Calculated properties

r2SCAN predicts that ScInTe2 in P-3m1 (3 + 3 superlattice) has a mean atomic volume of 30.6 A^3/atom.